PBE0@PBE predicts that a sheet of HfPtS2Se2 has a calculated minimum direct energy gap of 2.397 eV.